Computed values

According to r²SCAN, dissolved Os in WSi2 in I4/mmm (rich limits set by the pure elements or spontaneous vacancies, ignoring other compounds) (remark: not checked against measurements; may not be converged with the cell's size; this route is in doubt) has an equilibrium E$_a$ for interstitial diffusion from the ground-state site, W-rich of 8.57 eV and an equilibrium E$_a$ for interstitial diffusion from the ground-state site, Si-rich of 9.50 eV.

According to PBEsol on r2SCAN geometries, dissolved Cu in IrSi in Pnma (rich limits set by the pure elements or spontaneous vacancies, ignoring other compounds) (remark: not checked against measurements) has an equilibrium E$_a$ for interstitial diffusion from the ground-state site, Ir-rich of 1.84 eV and an equilibrium E$_a$ for interstitial diffusion from the ground-state site, Si-rich of 3.30 eV.

At the PBEsol on r2SCAN geometries level, V in solid solution in molybdenum monocarbide in P$\bar{6}$m2, #187 (Δμ$_i$ ≤ 0 and vacancy E$_f$ ≥ 0 as the only bounds on the rich limits, no limits from other compounds) (remark: not checked against measurements) shows an equilibrium E$_a$ for interstitial diffusion from the ground-state site, Mo-rich of 7.87 eV and an equilibrium E$_a$ for interstitial diffusion from the ground-state site, C-rich of 8.32 eV.

According to optB86b-vdW on r2SCAN geometries, W in solid solution in Ta$_4$N$_5$ in I4/m, #87 (Δμ$_i$ ≤ 0 and vacancy E$_f$ ≥ 0 as the only bounds on the rich limits, no limits from other compounds) (remark: not checked against measurements) has an equilibrium E$_a$ for interstitial diffusion from the ground-state site, Ta-rich of 5.36 eV and an equilibrium E$_a$ for interstitial diffusion from the ground-state site, N-rich of 7.92 eV.

According to r²SCAN, Cd in solid solution in ruthenium monosilicide in Pm$\bar{3}$m, #221 (Δμ$_i$ ≤ 0 and vacancy E$_f$ ≥ 0 as the only bounds on the rich limits, no limits from other compounds) (remark: not checked against measurements; this route is in doubt) has an equilibrium E$_a$ for interstitial diffusion from the ground-state site, Ru-rich of 9.48 eV and an equilibrium E$_a$ for interstitial diffusion from the ground-state site, Si-rich of 9.21 eV.

According to optB86b-vdW on r2SCAN geometries, dissolved Ag in Ni2Si in Pnma (rich limits set by the pure elements or spontaneous vacancies, ignoring other compounds) (remark: not checked against measurements; the whole cell distorts, so it may depend on the cell's size; this route is in doubt) has an equilibrium E$_a$ for interstitial diffusion from the ground-state site, Ni-rich of 5.05 eV and an equilibrium E$_a$ for interstitial diffusion from the ground-state site, Si-rich of 4.65 eV.

According to optB86b-vdW on r2SCAN geometries, Fe in solid solution in molybdenum mononitride in Pnma, #62 (Δμ$_i$ ≤ 0 and vacancy E$_f$ ≥ 0 as the only bounds on the rich limits, no limits from other compounds) (remark: not checked against measurements; the perfect host can distort, which makes this less sure; this route is in doubt) has an equilibrium E$_a$ for interstitial diffusion from the ground-state site, Mo-rich of 5.95 eV and an equilibrium E$_a$ for interstitial diffusion from the ground-state site, N-rich of 7.03 eV.

At the r²SCAN level, Mg in solid solution in hafnium mononitride in Fm$\bar{3}$m, #225 (Δμ$_i$ ≤ 0 and vacancy E$_f$ ≥ 0 as the only bounds on the rich limits, no limits from other compounds) (remark: not checked against measurements) shows an equilibrium E$_a$ for interstitial diffusion from the ground-state site, Hf-rich of 11.40 eV and an equilibrium E$_a$ for interstitial diffusion from the ground-state site, N-rich of 12.28 eV.